1. Ta2IrCo2 [P4/mbm]: DFT-PBEsol density of states within about 0.4 eV of the Fermi energy 0.862 states/eV per atom
2. MoTi2HfC2N2 [C2]: DFT (r2SCAN) density of states within about 0.4 eV of the Fermi energy 0.345 states/eV per atom, enthalpy of mixing ΔH_mix from the Imm2 end members Ti3MoC2N2 and Hf3MoC2N2 27.15 meV per atom
3. PdPtFe5Mn [Amm2], point defect Au_{Pd}, 1 in every 4 substituted: r²SCAN+rVV10 density of states within about 0.4 eV of the Fermi energy 0.633 states/eV per atom, spin polarization near EF -55.18 %, net spin magnetic moment per cell 76.53 Bohr magnetons, maximum local spin moment 3.823 Bohr magnetons
4. FeNi [P63/mmc], point defect Pt_{Ni}, 1 in every 18 substituted: DFT (r2SCAN) density of states within about 0.4 eV of the Fermi energy 0.905 states/eV per atom, spin polarization near EF -67.25 %, maximum local spin moment 2.918 Bohr magnetons
5. Au3Mg4As [R-3m], point defect Ag_{Au} (14-fold site), 1 in every 12 substituted: DFT (r2SCAN) density of states within about 0.4 eV of the Fermi energy 0.260 states/eV per atom
6. V2Nb3HfN6 [P3m1]: DFT-PBEsol density of states within about 0.4 eV of the Fermi energy 0.338 states/eV per atom
7. Rh3W [P63/mmc], point defect Ga_{W}, Ga doping level: 25%: TASK density of states within about 0.4 eV of the Fermi energy 0.737 states/eV per atom
8. triiron tetraoxide [Amm2], point defect Zr_{Fe} (site 1 of 2), 1 in every 18 substituted: DFT-PBEsol (remark: doubtful: it relaxed to a cell whose proportions differ from the given one's by over 8%) density of states within about 0.4 eV of the Fermi energy 0.599 states/eV per atom, spin polarization near EF -17.32 %, net spin magnetic moment per cell 5.046 Bohr magnetons, maximum local spin moment 3.520 Bohr magnetons